DFT results

Calculations on VSiSb [P4/nmm, tetragonal] (with the lattice vectors of NbSiSb) with r2SCAN (remark: doubtful) yield a ρph(300 K) in the ab plane of 33.09 micro-ohm cm, a ρph(300 K) along c of 60.70 micro-ohm cm, an electron-phonon coupling strength λ of 0.087 and an electron mean free path at room temperature of 15.39 nm.
Calculations on BaSrS2O6 [R-3, rhombohedral] with LDA yield a harmonic average of the effective mass of holes over crystal directions of 4.913 m_0.
Calculations on AgCuFe2O4 [P-6m2, hexagonal] with PBEsol (remark: without LO-TO splitting) yield a top zone-centre optical mode of 684 1/cm.
With LDA, we obtain for Na2ZnSiS2Se2 [Fmm2] (-1.2% biaxial strain in the (010) plane) an energy difference ΔE with respect to the unstrained lattice of 2.158 meV atom⁻¹ and a mean in-plane normal stress in the tension-positive convention of -1.259 GPa.
With MACE-MPA-0 (machine-learned potential), we obtain for Ti3TaIn2 [P4/mmm, tetragonal] an E_f of -0.1 eV per atom.
With HSE06, we obtain for Hf2V3Pt [R-3m, rhombohedral] (ε = +1.5% along [0001], all other strain components zero) a minimum optical phonon frequency ω_min at the Γ point (imaginary modes negative) of 104.4 1/cm.
With MACE-MPA-0 (machine-learned potential), we obtain for Zr3CuZn2 [P4/mmm, tetragonal] an elastic stiffness c44 of 66.77 GPa, a νH of 0.329, a longitudinal acoustic velocity (polycrystalline average) of 4.673 km/s, a vt (polycrystal) of 2.360 km/s and a θD from the mean sound velocity of 299.7 K.
With PBEsol, we obtain for La3InCu4O8 [R-3m] a volume per atom of 17 Å³ per atom.
With r2SCAN, we obtain for Ti2MnB2 [Cmmm, orthorhombic] an E_f of -0.7 eV per atom.
With SevenNet-l3i5 (machine-learned potential), we obtain for MgB2O4 [C2/c] a volume per atom of 8 Å³ per atom.
With GW (G0W0@HSE06), we obtain for LaAlCO [P63mc, hexagonal] a computed minimum direct band gap of 2.535 eV.
Calculations on AlB2-type zirconium boride (shear strain of +2.25% between the [11-20] and [1-100] directions) with MACE-MPA-0 (machine-learned potential) yield a minimum optical phonon frequency ω_min at the Γ point (imaginary modes negative) of 401.2 1/cm.